| Formula | Case | Theory | Remark | Result |
|---|---|---|---|---|
| the reaction Al(C2H5)2(hfac)* → Al(C2H5)(hfac)* + C2H5* on Al/Cu-terminated θ-CuAl2(101) | hfac: hexafluoroacetylacetonate | optB88-vdW//rev-vdW-DF2 | this method puts whole depositions too far uphill | reaction energy (each species adsorbed separately) -0.40 eV |
| the reaction SiCl4* → SiCl3* + Cl* on Si-terminated PtSi(011) (axes b < a < c) precovered with 10.1 Pt per nm² | 1.58 nm² cell | rev-vdW-DF2 | not checked against measurements; the surface itself rearranges; an adsorbed state may be short-lived | reaction energy (each species adsorbed separately) -1.82 eV |
| amorphous SiO2 with 4.1 OH per nm² | reaction O-H* + (O)2Ta(NMe2)3* → (O)3Ta(NMe2)2* + HNMe2 (later ligand exchange; following O-H* + Ta(NMe2)5 → O-Ta(NMe2)4* + HNMe2 and then O-H* + O-Ta(NMe2)4* → (O)2Ta(NMe2)3* + HNMe2; the grafted Ta is bonded to two O of the surface), 1.45 nm² cell | RPBE//r2SCAN+rVV10 | not checked against measurements; one patch of a glass that a learned potential made | reaction energy (to the separated products) -0.66 eV; reaction energy (to the adsorbed products, before desorption) -0.25 eV; desorption energy of the gaseous product -0.41 eV |
| amorphous Si3N4 functionalized with NH2 (4.3/nm²) and NH (4.3/nm²) | etch step (*N)3Si(OH) + H2O(g) → (*N)2Si(OH)2 + *NH (H2O breaking the Si-N back bond), cleavage of the 1.77 Å bond of the Si initially coordinated by O at 1.65 Å and N at 1.74, 1.75 and 1.77 Å, cell area 1.16 nm² | rev-vdW-DF2//r2SCAN+rVV10 | not checked against measurements; its edge-sharing tetrahedra may be unusually reactive; one patch of a glass that a learned potential made; one site of one small amorphous model; the surface is metastable, as it has a lower form | reaction energy (from the separated reactants to the product) 0.64 eV |
| loss of CH3CH(CH2)CH3 from Al(CH3CH(CH2)CH3)2(EtCp)* to give Al(CH3CH(CH2)CH3)(EtCp)* and CH3CH(CH2)CH3* on the Al termination of NiAl(100) | - | optB88-vdW//rev-vdW-DF2 | this method puts whole depositions too far uphill; a bond is so stretched that an adsorbate may be little more than its pieces; an adsorbate's ring lies on the surface, and has nearly left its metal | reaction energy (each species adsorbed separately) -0.57 eV |
| the reaction MoI* + H* → Mo* + HI* on Si-terminated Mo5Si3(110) | - | optB88-vdW//rev-vdW-DF2 | this method puts whole depositions too far uphill | reaction energy (each species adsorbed separately) 2.62 eV |
| amorphous Nb2O5 | reaction Nb-O + HCl → Nb-Cl + H-O of one molecule with one Nb-O bond, at one 1.79 Å bond picked for a low transition state, with the attacked Nb bonded to 6 O, and the leaving O to 2 Nb at an angle of 144° to the bond | r2SCAN+rVV10 | this method missed its lab check on reaction energies; a learned potential made the glass; other bonds change too; the search is unsure in glasses with a metal; the molecule falls apart with no barrier; the attacked bond doesn't fully break | reaction energy (from the free gas and the empty glass, negative if favourable) -0.76 eV |
| phosphosilicate glass (PSG) with P:Si = 1:8 (Si32P4O74 model) | reaction P-O + CH3OH → P-OCH3 + H-O of one molecule with one P-O bond, one representative 1.56 Å P–O bond in a 144° P–O–Si linkage, with 4 O ligands on the attacked P and 1 P and 1 Si on the leaving O | rev-vdW-DF2 on r2SCAN+rVV10 geometries | the same calculation in r2SCAN+rVV10 missed its lab check on reaction energies; the glass is a bond-switching model | reaction energy (from the free gas and the empty glass, negative if favourable) -0.03 eV |